Relaxed structures from a DFT study of these cases:
- a Ga vacancy with added H near the interface of amorphous HfO2 on amorphous InGaZnO4
- a Ga vacancy near the interface of amorphous HfO2 on amorphous InGaZnO4

They can include metastable forms and reference structures, such as a clean host or a free molecule. Learned potentials proposed many of the starting structures, and made any amorphous part.

A periodic cell (Ga19Hf40In20O160Zn20, net moment 1 μB), relaxed in r2SCAN:
259
Lattice="11 0 0 0 11 0 0 0 26.3517" pbc="T T T"
O 7.918 1.059 0.034
O 6.01 8.405 0.114
In 1.666 9.328 0.277
O 5.157 0.126 0.436
O 4.335 5.696 0.383
O 3.388 8.277 0.647
Ga 0.785 4.326 0.703
O 10.255 5.547 0.768
Zn 5.159 2.051 1.03
In 9.587 2.068 0.962
O 0.119 7.923 1.194
O 7.622 9.796 1.494
Zn 6.857 7.454 1.613
O 7.1 5.419 1.7
In 4.826 9.614 1.793
In 1.864 1.056 1.929
O 0.64 2.791 1.94
In 9.643 9.498 1.93
O 0.724 10.271 1.916
Zn 7.244 0.636 2.015
O 1.727 5.387 1.964
Ga 8.94 5.505 2.142
In 3.576 6.579 2.112
O 3.602 2.216 2.249
O 6.612 2.48 2.271
O 8.634 7.42 2.383
O 9.156 3.668 2.594
Ga 0.614 6.8 2.601
O 9.2 0.862 2.73
O 5.218 7.788 2.782
O 3.222 10.545 2.79
Zn 2.934 3.855 2.944
Zn 6.123 4.195 2.997
O 2.002 7.815 3.203
O 5.832 10.959 3.281
O 4.452 4.998 3.417
O 10.334 5.915 3.618
Ga 1.754 9.652 3.597
Zn 4.236 1.041 3.804
Zn 8.131 2.413 3.834
In 10.964 3.816 3.753
O 10.13 9.25 3.981
O 1.198 0.569 4.146
O 1.824 4.017 4.514
In 8.869 7.589 4.566
In 10.162 0.264 4.686
O 7.247 6.018 4.846
In 5.507 7.205 4.754
Ga 6.675 10.408 4.809
O 6.702 3.217 4.932
O 7.055 8.667 4.947
O 10.094 2.517 5.123
O 8.089 0.551 5.319
O 3.563 6.547 5.273
O 2.426 9.522 5.336
O 3.658 2.122 5.441
In 3.354 4.501 5.789
O 5.357 0.061 5.914
In 2.054 0.574 6.117
Zn 5.449 2.072 6.128
Ga 7.018 4.634 6.052
Ga 2.842 7.956 6.183
O 9.688 7.518 6.467
O 0.05 10.639 6.62
O 4.684 8.315 6.724
Ga 10.675 3.083 6.803
O 5.363 4.935 6.908
Ga 8.001 0.989 7.139
O 0.045 4.827 7.065
Zn 0.044 8.741 7.175
Ga 4.734 10.067 7.313
O 8.279 4.74 7.359
O 1.061 1.98 7.483
Ga 9.61 6.009 7.488
O 1.636 7.638 7.481
O 6.651 2.123 7.624
Zn 5.6 6.91 7.678
O 9.345 2.196 7.771
O 2.859 4.567 7.837
O 3.034 10.617 7.778
O 8.654 10.601 8.121
Zn 1.33 5.885 8.341
In 10.582 0.533 8.559
O 7.229 7.265 8.616
Zn 2.252 2.871 8.716
Ga 4.699 4.387 8.73
O 5.862 10.385 8.657
O 4.204 2.592 9.046
In 8.061 3.434 9.082
O 10.349 6.521 9.068
O 4.571 6.292 9.212
In 7.487 9.221 9.173
Zn 5.701 1.261 9.293
O 0.421 9.605 9.28
Ga 2.258 10.037 9.362
O 6.323 4.475 9.766
O 3.427 8.844 10.146
O 2.052 0.54 10.336
O 7.248 1.935 10.341
O 1.966 6.002 10.279
O 10.137 1.429 10.373
Ga 3.418 7.035 10.445
In 6.432 6.466 10.487
O 1.737 3.09 10.599
O 9.157 4.34 10.604
Ga 9.794 6.146 10.771
O 8.816 9.619 10.775
O 5.032 0.486 11.026
O 6.246 8.67 10.996
Ga 10.67 9.271 10.991
In 3.479 1.816 11.196
Ga 4.743 9.741 11.277
In 8.521 0.687 11.416
Ga 1.582 4.661 11.469
Zn 0.663 1.255 11.584
O 8.149 6.694 11.643
O 10.686 7.603 11.648
Zn 6.516 3.099 11.809
O 4.614 3.388 11.811
O 4.543 6.537 11.896
O 10.998 5.251 12.177
O 10.965 10.533 12.28
In 9.653 3.618 12.535
In 7.933 8.706 12.586
Ga 4.373 4.917 12.807
O 8.125 2.275 12.905
O 3.936 9.416 12.873
O 0.358 2.549 13.111
O 2.529 4.456 13.07
O 7.729 10.732 13.118
O 1.835 7.159 13.25
O 2.865 1.23 13.263
O 6.257 4.538 13.299
Zn 4.864 7.885 13.502
Zn 7.418 6.057 13.679
Hf 10.719 6.749 13.71
O 9.169 5.213 13.913
O 6.702 7.779 13.932
O 9.66 8.362 13.954
Hf 2.091 2.749 14.136
Zn 10.639 10.081 14.106
Zn 3.086 10.447 14.248
O 1.694 7.245 14.573
Hf 7.833 1.024 14.657
O 4.373 5.63 14.663
O 6.206 2.275 15.124
O 1.312 10.051 15.149
O 9.632 0.322 15.255
Hf 5.644 4.186 15.325
O 4.369 8.29 15.395
O 9.002 2.725 15.578
O 3.704 2.996 15.6
O 10.527 6.106 15.734
O 7.175 5.42 15.818
O 1.16 2.273 15.88
O 6.656 10.844 15.862
Hf 9.101 4.662 16.017
O 4.036 10.789 15.973
Hf 3.534 6.68 16.195
O 2.062 5.218 16.25
Hf 4.9 1.416 16.48
Hf 10.398 1.606 16.648
Hf 5.682 9.271 16.582
Hf 1.015 9.55 17.001
O 7.199 7.992 17.083
O 2.125 7.762 17.226
O 10.834 4.083 17.317
O 10.551 8.122 17.319
Hf 2.075 3.421 17.378
O 5.429 4.277 17.355
Hf 0.589 6.259 17.433
O 10.609 10.823 17.706
O 4.703 7.124 17.765
O 8.383 4.76 17.902
Hf 6.719 6.033 18.037
O 6.005 1.472 18.12
O 3.572 2.24 18.143
Hf 8.802 8.639 18.239
O 9.283 1.982 18.273
O 2.349 10.294 18.254
O 5.16 9.778 18.512
O 1.061 2.133 18.628
O 7.956 10.407 18.597
O 2.066 5.086 18.705
Hf 3.484 8.544 19.087
Hf 5.274 3.223 19.204
Hf 9.922 3.736 19.213
O 10.566 5.971 19.241
O 8.048 7.106 19.283
Hf 9.643 0.391 19.591
Hf 2.553 0.879 19.624
O 5.81 5.284 19.671
Hf 6.331 0.221 19.789
O 1.601 7.819 19.76
O 9.946 9.095 19.909
O 4.544 1.272 20.333
O 6.837 2.497 20.255
O 8.621 4.648 20.43
Hf 1.339 5.768 20.436
O 0.539 0.173 20.538
O 4.261 7.606 20.649
O 3.026 9.962 20.594
O 9.731 2.163 20.697
O 4.132 3.816 20.772
O 0.374 4.048 20.794
Hf 9.208 6.508 20.929
O 8.107 0.166 20.952
Hf 0.697 9.162 21.083
O 2.261 1.985 21.366
O 5.993 9.879 21.454
Hf 4.657 5.705 21.557
O 0.072 6.992 21.739
Hf 7.588 3.544 21.791
Hf 0.368 2.221 21.871
O 7.99 7.771 21.892
O 2.538 5.955 22
O 6.485 5.204 22.244
Hf 4.115 2.328 22.312
Hf 4.165 9.234 22.268
Hf 7.907 9.737 22.393
O 2.049 8.699 22.589
O 10.102 9.528 22.56
O 4.045 0.236 22.83
O 8.879 5.446 22.788
O 6.157 2.449 22.902
O 5.058 7.373 23.079
O 4.122 4.283 23.186
O 8.775 2.775 23.258
O 0.592 0.783 23.446
O 0.415 3.369 23.531
Hf 1.506 6.974 23.457
Hf 7.207 6.695 23.557
O 8.508 0.049 24.008
O 7.189 8.743 24.094
O 3.23 2.121 24.288
Hf 9.667 4.382 24.361
Hf 10.39 10.388 24.391
O 3.957 9.275 24.486
O 6.117 0.299 24.559
Hf 7.318 1.976 24.568
O 0.065 5.999 24.554
O 2.914 6.345 24.692
Hf 4.117 0.248 24.876
O 5.87 5.839 24.882
O 0.613 8.601 24.909
Hf 1.175 2.033 24.998
Hf 3.926 4.328 25.15
O 8.495 6.399 25.153
Hf 4.559 7.416 25.287
O 8.107 3.68 25.495
O 5.475 3.068 25.743
Hf 10.142 7.254 25.848
Hf 7.269 10.004 25.77
O 10.807 0.728 25.934
O 10.662 3.266 25.91
O 9.282 9.211 25.881
O 2.18 3.69 25.999
O 2.372 0.379 26.127
Zn 6.685 4.74 26.298

A periodic cell (Ga19Hf40In20O160Zn20, net moment 1 μB), relaxed in r2SCAN:
259
Lattice="11 0 0 0 11 0 0 0 26.3517" pbc="T T T"
O 7.977 1.119 0.021
O 6.032 8.484 0.107
In 1.66 9.428 0.291
O 4.323 5.804 0.351
O 5.169 0.216 0.466
O 3.39 8.381 0.637
Ga 0.776 4.363 0.725
O 10.276 5.605 0.777
In 9.637 2.072 0.998
Zn 5.137 2.131 1.075
O 0.11 7.986 1.217
O 7.67 9.854 1.478
O 7.128 5.469 1.641
Zn 6.849 7.49 1.599
In 4.83 9.689 1.8
Zn 7.25 0.692 1.995
In 1.889 1.12 2.001
O 0.624 2.819 1.956
O 1.735 5.433 1.971
In 9.654 9.522 1.977
O 0.728 10.336 1.954
Ga 8.951 5.555 2.142
In 3.553 6.678 2.06
O 6.644 2.547 2.252
O 3.619 2.28 2.352
O 8.613 7.458 2.415
O 9.164 3.721 2.601
Ga 0.61 6.837 2.615
O 9.18 0.916 2.794
O 5.21 7.853 2.761
O 3.229 10.593 2.847
Zn 6.146 4.261 2.939
Zn 2.985 3.971 2.979
O 2.004 7.86 3.202
O 5.87 0.007 3.27
O 4.515 5.14 3.345
O 10.334 5.954 3.632
Ga 1.752 9.69 3.631
Zn 8.121 2.463 3.823
In 10.943 3.843 3.793
Zn 4.245 1.05 3.888
O 10.097 9.271 4.026
O 1.176 0.585 4.207
O 1.816 4.042 4.501
In 8.813 7.608 4.592
In 5.427 7.109 4.695
In 10.125 0.276 4.756
O 7.207 5.977 4.835
Ga 6.635 10.378 4.813
O 6.676 3.176 4.942
O 6.963 8.622 4.958
O 10.032 2.529 5.144
O 3.496 6.473 5.314
O 8.056 0.438 5.441
O 2.382 9.5 5.375
O 3.63 2.183 5.539
O 5.21 0.044 5.806
In 3.268 4.433 5.885
Zn 5.452 2.048 6.144
Ga 6.966 4.602 6.05
In 2.016 0.553 6.178
Ga 2.785 7.91 6.195
O 9.618 7.519 6.5
O 4.626 8.271 6.722
O 0.024 10.649 6.69
Ga 10.585 3.063 6.843
O 5.317 4.888 6.938
O 10.982 4.812 7.046
Zn 10.976 8.746 7.235
Ga 7.974 0.872 7.256
Ga 4.702 10.032 7.256
O 8.223 4.701 7.365
O 1.01 1.99 7.498
Ga 9.541 5.987 7.486
O 1.573 7.618 7.496
O 6.637 2.077 7.644
Zn 5.562 6.888 7.673
O 3.033 10.587 7.817
O 9.314 2.144 7.851
O 2.791 4.564 7.908
O 8.715 10.562 8.277
Zn 1.244 5.878 8.362
O 5.99 10.403 8.446
O 7.185 7.211 8.638
In 10.622 0.552 8.686
Zn 2.185 2.858 8.74
Ga 4.635 4.369 8.754
O 4.147 2.567 9.067
In 7.95 3.388 9.075
O 10.28 6.466 9.077
O 4.523 6.281 9.212
In 7.474 9.162 9.2
Zn 5.614 1.191 9.258
O 0.373 9.533 9.305
Ga 2.213 9.986 9.377
O 6.229 4.425 9.832
O 1.89 0.554 10.226
O 3.336 8.796 10.216
O 7.13 1.875 10.343
O 1.89 5.967 10.293
O 10.077 1.374 10.536
In 6.36 6.432 10.511
Ga 3.35 6.981 10.451
O 1.682 3.063 10.611
O 9.046 4.268 10.599
Ga 9.715 6.059 10.767
O 4.851 0.348 10.896
O 8.779 9.556 10.856
O 6.183 8.642 10.974
Ga 10.635 9.182 11.02
In 3.387 1.766 11.149
In 8.377 0.627 11.411
Ga 4.66 9.639 11.369
Ga 1.512 4.624 11.476
O 8.094 6.646 11.645
O 10.663 7.501 11.649
Zn 0.625 1.106 11.715
Zn 6.446 3.074 11.804
O 4.541 3.255 11.933
O 4.466 6.463 11.893
O 10.898 5.147 12.145
O 0.109 10.337 12.342
In 9.612 3.496 12.501
In 7.819 8.669 12.619
Ga 4.283 4.855 12.822
O 8.038 2.224 12.912
O 3.914 9.307 12.98
O 2.447 4.382 13.073
O 7.568 10.7 13.12
O 2.771 1.133 13.203
O 0.3 2.455 13.178
O 6.192 4.509 13.298
O 1.754 6.885 13.42
Zn 7.398 5.999 13.642
Zn 4.715 7.7 13.648
Hf 10.604 6.686 13.655
O 9.103 5.107 13.914
O 6.603 7.675 13.91
O 9.524 8.311 13.924
Hf 2.073 2.67 14.131
Zn 10.592 9.946 14.143
Zn 2.999 10.403 14.254
O 1.38 7.681 14.421
Hf 7.764 0.977 14.664
O 4.318 5.603 14.651
O 6.207 2.266 15.198
O 1.232 10.222 15.225
O 9.525 0.195 15.253
Hf 5.618 4.173 15.289
O 9.028 2.654 15.56
O 3.709 2.885 15.561
O 4.391 8.051 15.558
O 10.518 6.066 15.677
O 1.15 2.249 15.904
O 7.174 5.333 15.863
O 6.57 10.84 15.894
Hf 9.126 4.594 16.005
O 3.995 10.665 15.972
O 2.073 5.2 16.196
Hf 4.892 1.312 16.48
Hf 3.719 6.407 16.496
Hf 10.399 1.468 16.561
Hf 5.64 9.199 16.637
O 7.291 8.043 17.034
Hf 1.131 9.511 17.022
O 5.012 4.746 17.207
O 2.23 7.7 17.246
O 10.894 4.135 17.315
Hf 0.624 6.258 17.349
O 10.622 8.12 17.259
Hf 2.087 3.418 17.365
O 10.646 10.75 17.713
O 8.415 4.743 17.901
Hf 6.817 6.114 18.009
O 4.86 7.363 17.963
O 6.053 1.628 18.081
O 3.609 2.256 18.122
O 9.393 1.977 18.22
Hf 8.89 8.725 18.181
O 2.386 10.338 18.301
O 5.192 9.956 18.52
O 8.007 10.471 18.583
O 1.13 2.208 18.707
O 2.182 5.154 18.659
Hf 3.557 8.625 19.145
Hf 5.273 3.294 19.201
Hf 9.996 3.756 19.189
O 10.645 6.016 19.203
O 8.137 7.168 19.226
Hf 9.709 0.426 19.584
O 5.923 5.259 19.59
Hf 2.599 0.941 19.651
Hf 6.386 0.32 19.765
O 1.679 7.897 19.784
O 9.993 9.116 19.899
O 6.857 2.573 20.245
O 4.593 1.377 20.333
O 8.712 4.701 20.421
Hf 1.398 5.824 20.385
O 0.59 0.214 20.549
O 3.1 10.051 20.641
O 9.801 2.208 20.651
O 4.313 7.671 20.712
O 4.171 3.898 20.777
O 0.443 4.105 20.78
O 8.164 0.229 20.934
Hf 9.266 6.576 20.896
Hf 0.742 9.213 21.088
O 2.308 2.038 21.402
O 6.038 9.968 21.442
Hf 4.669 5.778 21.602
O 0.118 7.043 21.715
Hf 7.623 3.636 21.766
Hf 0.404 2.291 21.875
O 8.018 7.821 21.857
O 2.563 6.006 21.989
O 6.515 5.286 22.222
Hf 4.159 2.4 22.333
Hf 4.215 9.325 22.299
Hf 7.947 9.782 22.356
O 2.089 8.763 22.602
O 10.142 9.568 22.552
O 8.91 5.514 22.774
O 4.117 0.33 22.853
O 6.219 2.52 22.91
O 5.088 7.446 23.106
O 8.875 2.82 23.166
O 4.161 4.353 23.199
Hf 1.528 7.031 23.439
O 0.621 0.846 23.452
O 0.471 3.436 23.539
Hf 7.249 6.76 23.557
O 8.555 0.121 23.971
O 7.236 8.812 24.068
O 3.251 2.193 24.3
Hf 9.715 4.432 24.322
Hf 10.432 10.43 24.378
Hf 7.442 1.973 24.493
O 0.095 6.057 24.548
O 3.998 9.37 24.496
O 6.164 0.364 24.585
O 2.937 6.421 24.669
Hf 4.16 0.337 24.907
O 5.913 5.924 24.887
O 0.648 8.661 24.917
Hf 1.202 2.082 25.016
O 8.532 6.47 25.147
Hf 3.914 4.405 25.17
Hf 4.585 7.487 25.278
O 8.1 3.733 25.365
O 5.419 3.181 25.822
Hf 10.174 7.31 25.844
O 9.308 9.259 25.844
Hf 7.317 10.048 25.766
O 10.847 0.75 25.939
O 10.654 3.302 25.915
O 2.178 3.748 26.023
O 2.407 0.467 26.163
Zn 6.71 4.752 26.255

A periodic cell (Ga19Hf40In20O160Zn20, net moment 1 μB), relaxed in r2SCAN:
259
Lattice="11 0 0 0 11 0 0 0 26.3517" pbc="T T T"
O 6.056 8.503 0.089
O 4.356 5.828 0.336
In 1.672 9.451 0.285
O 5.193 0.237 0.463
O 3.408 8.407 0.622
Ga 0.791 4.377 0.715
O 10.3 5.624 0.785
In 9.655 2.077 0.979
Zn 5.15 2.154 1.06
O 0.117 8.005 1.217
O 7.681 9.869 1.466
O 7.15 5.473 1.609
Zn 6.861 7.494 1.577
In 4.85 9.703 1.789
O 0.638 2.831 1.949
Zn 7.258 0.7 1.988
In 1.906 1.135 1.99
O 1.756 5.441 1.97
In 3.565 6.701 2.029
In 9.662 9.53 1.975
O 0.744 10.348 1.956
Ga 8.967 5.56 2.135
O 3.63 2.309 2.346
O 6.642 2.546 2.272
O 8.613 7.457 2.421
O 9.168 3.727 2.603
Ga 0.622 6.847 2.606
O 5.224 7.864 2.749
O 9.199 0.92 2.768
O 3.248 10.612 2.838
Zn 6.164 4.281 2.9
Zn 3.008 4.003 2.992
O 2.022 7.867 3.192
O 5.872 0.012 3.282
O 4.548 5.174 3.326
O 10.353 5.959 3.63
Ga 1.783 9.698 3.625
Zn 8.117 2.464 3.825
In 10.959 3.848 3.779
Zn 4.264 1.081 3.864
O 10.085 9.264 4.027
O 1.191 0.577 4.209
O 1.831 4.041 4.512
In 8.809 7.591 4.596
In 10.134 0.278 4.721
In 5.427 7.067 4.669
Ga 6.63 10.353 4.815
O 7.209 5.943 4.856
O 6.689 3.142 4.988
O 6.953 8.595 4.96
O 10.068 2.53 5.133
O 3.505 6.442 5.334
O 8.057 0.454 5.374
O 2.4 9.486 5.375
O 3.628 2.146 5.536
O 5.257 0.011 5.876
In 3.259 4.408 5.927
Ga 6.969 4.575 6.085
In 2.023 0.543 6.178
Zn 5.441 2.024 6.164
Ga 2.789 7.89 6.197
O 9.606 7.485 6.51
O 0.023 10.611 6.658
Ga 10.605 3.059 6.836
O 4.608 8.248 6.754
O 5.307 4.84 6.968
O 10.971 4.805 7.109
Ga 7.953 0.898 7.179
Zn 10.98 8.709 7.183
Ga 4.668 10.006 7.297
O 8.217 4.676 7.413
O 1.009 1.965 7.512
Ga 9.516 5.979 7.541
O 1.565 7.597 7.494
O 6.606 2.032 7.681
Zn 5.521 6.841 7.685
O 9.294 2.131 7.782
O 2.99 10.579 7.84
O 2.786 4.537 7.945
O 8.635 10.525 8.161
Zn 1.24 5.866 8.394
In 10.545 0.487 8.593
O 7.176 7.16 8.613
O 5.85 10.314 8.602
Zn 2.162 2.848 8.777
Ga 4.657 4.308 8.795
O 4.132 2.522 9.094
In 8.027 3.334 9.129
O 10.273 6.482 9.123
In 7.442 9.123 9.142
Zn 5.642 1.157 9.315
O 4.541 6.212 9.265
O 0.338 9.543 9.331
Ga 2.181 9.96 9.4
O 6.277 4.369 9.848
O 3.33 8.745 10.182
O 1.889 5.919 10.329
O 1.942 0.446 10.403
O 10.056 1.4 10.382
O 7.18 1.832 10.369
In 6.397 6.376 10.505
Ga 3.357 6.933 10.485
O 1.65 3.023 10.657
O 9.097 4.268 10.659
Ga 9.757 6.079 10.829
O 8.705 9.505 10.79
O 4.901 0.356 11.001
O 6.146 8.551 10.961
Ga 10.557 9.217 11.034
In 3.404 1.754 11.181
Ga 4.659 9.612 11.293
In 8.475 0.59 11.442
Ga 1.501 4.594 11.538
Zn 0.561 1.196 11.626
O 8.113 6.634 11.669
O 10.743 7.561 11.713
Zn 6.438 3.044 11.789
O 4.539 3.309 11.865
O 4.43 6.442 11.959
O 10.917 5.198 12.241
O 10.66 10.538 12.325
In 9.555 3.55 12.607
In 7.71 8.642 12.578
O 8.016 2.19 12.925
Ga 4.294 4.826 12.881
O 3.884 9.266 12.911
O 7.418 10.679 13.047
O 2.445 4.373 13.141
O 2.785 1.185 13.218
O 0.253 2.465 13.164
O 6.191 4.452 13.366
Hf 10.564 6.751 13.724
Zn 4.673 7.686 13.667
Zn 7.348 5.987 13.759
O 1.748 7.058 13.938
O 9.378 8.304 13.911
O 9.087 5.154 13.974
O 6.558 7.667 13.955
Zn 10.293 9.993 14.15
Zn 3.217 10.511 14.115
Hf 1.996 2.664 14.185
O 1.152 8.095 14.534
Hf 7.525 0.942 14.6
O 4.364 5.588 14.721
O 6.022 2.188 15.227
O 0.647 10.759 15.316
O 9.043 0.002 15.409
Hf 5.613 4.122 15.378
O 9.04 2.626 15.48
O 3.595 2.869 15.614
O 4.417 8.097 15.588
O 10.529 6.122 15.71
O 6.112 10.758 15.711
O 1.008 2.381 15.946
O 7.2 5.255 15.934
Hf 9.21 4.541 16.041
O 3.296 10.767 15.994
O 2.103 5.295 16.218
Hf 10.34 1.231 16.369
Hf 4.665 1.186 16.501
Hf 3.779 6.411 16.543
Hf 5.818 9.012 16.674
Hf 1.332 9.69 16.848
O 7.497 8.005 16.965
O 10.813 8.241 17.184
O 4.97 4.654 17.268
O 2.385 7.804 17.282
Hf 2.046 3.476 17.375
O 10.978 4.284 17.356
Hf 0.693 6.37 17.373
O 10.698 10.71 17.76
O 8.495 4.679 17.925
O 5.045 7.324 17.943
O 5.968 1.59 18.006
O 9.547 1.972 18.122
O 3.539 2.212 18.125
Hf 6.947 6.08 18.063
Hf 9.066 8.777 18.136
O 5.171 9.965 18.401
O 2.327 10.393 18.391
O 8.037 10.465 18.509
O 2.263 5.243 18.666
O 1.156 2.393 18.87
Hf 3.563 8.655 19.129
Hf 5.259 3.278 19.151
Hf 10.093 3.754 19.167
O 10.709 6.096 19.214
O 8.239 7.195 19.184
Hf 9.757 0.47 19.534
O 6.033 5.198 19.589
Hf 6.411 0.338 19.714
Hf 2.583 1.008 19.685
O 1.719 7.912 19.801
O 10.033 9.107 19.909
O 6.886 2.536 20.155
O 4.604 1.394 20.32
O 8.794 4.724 20.421
Hf 1.451 5.855 20.398
O 0.6 0.26 20.566
O 9.805 2.234 20.617
O 3.136 10.055 20.637
O 4.352 7.66 20.659
O 4.2 3.916 20.755
O 0.46 4.164 20.829
O 8.188 0.231 20.869
Hf 9.33 6.611 20.887
Hf 0.787 9.241 21.076
O 6.059 9.99 21.383
O 2.325 2.064 21.462
Hf 4.704 5.789 21.603
Hf 7.644 3.632 21.672
O 0.169 7.085 21.732
O 8.031 7.843 21.815
Hf 0.405 2.326 21.867
O 2.61 6.039 22.006
O 6.561 5.288 22.205
Hf 4.189 2.418 22.326
Hf 4.252 9.346 22.28
Hf 7.982 9.799 22.308
O 10.165 9.587 22.54
O 2.125 8.799 22.605
O 4.153 0.345 22.844
O 8.963 5.59 22.777
O 6.26 2.52 22.859
O 8.909 2.86 23.095
O 5.117 7.462 23.076
O 4.2 4.364 23.191
O 0.629 0.873 23.447
Hf 1.554 7.068 23.441
O 0.498 3.458 23.542
Hf 7.289 6.782 23.531
O 8.582 0.156 23.934
O 7.265 8.845 24.034
O 3.281 2.207 24.301
Hf 9.747 4.453 24.281
Hf 7.484 1.985 24.44
Hf 10.45 10.45 24.361
O 4.037 9.387 24.481
O 6.188 0.395 24.576
O 0.125 6.077 24.554
O 2.965 6.44 24.666
Hf 4.186 0.353 24.899
O 5.944 5.953 24.861
O 0.667 8.682 24.911
Hf 1.224 2.099 25.009
Hf 3.93 4.427 25.162
O 8.543 6.502 25.154
O 8.125 3.746 25.309
Hf 4.616 7.506 25.255
Hf 7.338 10.069 25.747
O 5.435 3.218 25.825
Hf 10.191 7.326 25.837
O 9.325 9.284 25.83
O 10.874 0.763 25.934
O 10.668 3.321 25.906
O 2.198 3.766 26.017
O 2.432 0.482 26.159
Zn 6.747 4.771 26.211
O 7.995 1.141 26.349
